Calculated properties

Within r²SCAN+rVV10, P63/mmc LiO(10-12) on P4/nmm AgLaOS(001) is found to have a separation work of 0.97 J m⁻², a minimum distance across the interface d_min of 2.30 Å and an interface dipole potential step ΔV of -1.15 eV. Within r²SCAN+rVV10 with HSE06 band edges, 1L InSe in contact with TaC(100) (remark: this method failed a lab check: a barrier's change between two contacts, against spectra) is found to have a Schottky barrier height for electrons of 0.004 eV and a Schottky barrier height for holes of 2.408 eV. the Y₅Sn₃–AlGaSb₂(001) interface was studied in r2SCAN meta-GGA, where its interfacial energy equals -0.27 J m⁻². Within r²SCAN+rVV10, I-42d CuInSe2(110) on F-43m CdS(110) is found to have a separation work of 1.10 J m⁻², a closest atomic contact across the interface of 2.26 Å and an interfacial dipole shift of -0.01 eV. Within r²SCAN with HSE06 band edges, the IrSi–GaN(0001) interface (remark: this method failed its lab check) is found to have a Schottky barrier height for electrons of 2.00 eV and a Schottky barrier height for holes of 1.15 eV. Within r²SCAN+rVV10, I-42d MgSiAs2(110) on I-42d AgGaS2(110) (remark: not checked against measurements) is found to have a valence band lineup (MgSiAs₂ measured from AgGaS₂) of 0.55 eV and a conduction band lineup (MgSiAs₂ measured from AgGaS₂) of 0.41 eV. Within r²SCAN+rVV10, rhombohedral MoS₂(0001)/cubic HfO₂(111) is found to have a separation work of 0.36 J m⁻², a minimum distance across the interface d_min of 3.10 Å and an interface dipole potential step ΔV of -0.05 eV. Within r²SCAN+rVV10, tetragonal TiAl(001)/trigonal Mg₃Nb₆O₁₁(011̄2) (remark: this method failed a lab check: work of separation) is found to have a separation work of 3.29 J m⁻². Within r²SCAN+rVV10 with HSE06 band edges, a rhombohedral MoS₂(0001)/hexagonal MoTe₂(0001) heterostructure is found to have a valence band lineup (MoS₂ measured from MoTe₂) of -0.31 eV and a conduction band lineup (MoS₂ measured from MoTe₂) of -0.11 eV. Experiment gives the interface of MoTe2 with MoS2 a valence band offset of 0.9 eV (in size, atomically thin van der Waals heterostructure, XPS and UV-Vis absorption) and a conduction band offset of 0.46 eV (in size, atomically thin van der Waals heterostructure, XPS and UV-Vis absorption). orthorhombic Pt₂Ge₃(001)/rhombohedral KErS₂(0001) was studied in r²SCAN+rVV10, where its minimum distance across the interface d_min equals 3.32 Å and its interface dipole potential step ΔV equals 2.68 eV. Within r²SCAN+rVV10, bcc Cr(100)/trigonal Si₃N₄(101̄0) (remark: this method failed a lab check: work of separation) is found to have a separation work of 2.74 J m⁻². Within r²SCAN with HSE06 band edges, AuIn2 on diamond(111) (remark: this method failed its lab check) is found to have a Schottky barrier height for electrons of 4.09 eV and a Schottky barrier height for holes of 1.20 eV. Within r²SCAN+rVV10 with HSE06 band edges, the HfSiO₄(101)–Pd(001) interface is found to have a Schottky barrier height for electrons of 4.29 eV. the CaAg–ZnO(0001) interface was studied in r²SCAN with HSE06 band edges (remark: this method failed its lab check), where its Schottky barrier height for electrons equals -0.27 eV and its Schottky barrier height for holes equals 2.77 eV. Within r2SCAN meta-GGA, the CoAl–CdTe(001) interface is found to have an interfacial energy of 1.15 J m⁻². Within HSE06 + SOC, the InP–In₀.₈₁₂₅Ga₀.₁₈₇₅As₀.₃₇₅P₀.₆₂₅ heterointerface, (001) orientation, at the in-plane lattice constant of InP is found to have a conduction band lineup (In₀.₈₁₂₅Ga₀.₁₈₇₅As₀.₃₇₅P₀.₆₂₅ measured from InP) of -0.127 eV, a valence band lineup (InP measured from In₀.₈₁₂₅Ga₀.₁₈₇₅As₀.₃₇₅P₀.₆₂₅) of -0.202 eV, a computed band gap E_g of InP of 1.384 eV and a computed band gap E_g of In₀.₈₁₂₅Ga₀.₁₈₇₅As₀.₃₇₅P₀.₆₂₅ of 1.055 eV.